DFT results

Compound & Symmetry & System & Functional & Remark & Defect formation energy [eV] \\
\hline
trigonal HfTa2C3 & P-3m1 & Vac(C)[0] (next to 6 Ta), 24-atom cell, from the pure elements & AM05 & doubtful: it includes the strain energy of another functional's geometry & 0.79 \\
rhombohedral MgCaO2 & R-3m & O(i)[0], 28-atom cell, from the pure elements & SevenNet-l3i5 (machine-learned potential) & - & 1.61 \\
monoclinic GaAl2BN4 & Pm & Vac(Ga)[0], 32-atom cell, from the pure elements & rev-vdW-DF2 & - & 6.32 \\
trigonal MgSiN2 (magnesium silicon nitride) & P3m1 & Si(Mg)[0], 36-atom cell, from the pure elements & PBEsol & - & 1.48 \\
NaKCl2 & R-3m & neutral K vacancy, 28-atom cell, from the pure elements & SevenNet-l3i5 (machine-learned potential) & - & 3.81 \\
monoclinic Lu2TaNbO8 & P2 & Vac(Lu)[0] (site 2 of 2), 24-atom cell, from the pure elements & PBEsol & - & 14.57 \\
ZnCdAl4O8 & F-43m & neutral Cd-on-Al antisite, 28-atom cell, from the pure elements & r²SCAN & doubtful: it includes the strain energy of another functional's geometry & 7.67 \\
MgCu2-type SrPt2 & - & Vac(Sr)[0], 24-atom cell, Pt-rich & PBEsol & doubtful: it includes the strain energy of another functional's geometry & 0.32 \\
monoclinic Zr2As3P & Pm & Vac(As)[0] (site 5 of 6), 24-atom cell, from the pure elements & r²SCAN & doubtful: it includes the strain energy of another functional's geometry & 2.50 \\
tetragonal HfZrGe2S2 & P4mm & S(Ge)[0], 24-atom cell, from the pure elements & PBE & - & 0.24 \\
tetragonal Hf3Ge2 & P4/mbm & Vac(Ge)[0], 30-atom cell, Hf-rich & PBEsol & - & 1.54 \\
diamond cubic silicon & Fd-3m & Li(i)[0], 54-atom cell, from the pure elements & r²SCAN & - & 0.38 \\
monoclinic LiCrO2 (lithium chromium oxide) & C2/m & Cr(Li)[0], 32-atom cell, from the pure elements & WC & doubtful: it includes the strain energy of another functional's geometry & 4.11 \\
orthorhombic ScNbH2 & Pmmm & Nb(Sc)[0], 32-atom cell, from the pure elements & PBE & - & 1.01 \\
Sn4Ge3Si5 & Cm & neutral Ge vacancy (next to 3 Si and 1 Sn), 36-atom cell, from the pure elements & PET-OMat-S (machine-learned potential) & - & 1.74 \\
rhombohedral SnBiSbTe4 & R3m & Te(i)[0], 28-atom cell, from the pure elements & rev-vdW-DF2 & - & 2.02 \\